compound	symmetry	system	method	remark	substitutional energy [eV]
Y2CoIn8	Cmmm	hafnium-on-yttrium substitution, 1 in 6	r²SCAN+rVV10+SOC	-	1.6
stannite Cu2ZnGeS4	-	silicon-on-copper substitution, 1 in 10	HSE06 hybrid DFT	doubtful: it includes the strain energy of another functional's geometry	4.0
Cd4HgSeTe4	P1	gallium-on-cadmium substitution (site 4 of 4), 1 in 12	HSE06 hybrid DFT	-	1.1
TiVO3	P1	platinum-on-titanium substitution (site 3 of 4), 1 in 8	HSE06 hybrid DFT	not the ground state; doubtful: it includes the strain energy of another functional's geometry	7.2
Co3Ga	Fm-3m	Ni substituting for Co (next to 8 Co), 1 in 24	DFT (PBEsol)	-	0.0
BaYAgTe3	Cmcm	cesium-on-barium substitution, 1 in 6	HSE06 hybrid DFT	doubtful: a missing or small moment may come from starting with too little spin, or none	2.7
K2TeSe3	P2_1/c	arsenic-on-selenium substitution (site 3 of 3), 1 in 12	r2SCAN meta-GGA	-	0.8
LiSr3NbO6	R-3c	platinum-on-lithium substitution, 1 in 4	HSE06 hybrid DFT	doubtful: it includes the strain energy of another functional's geometry	4.2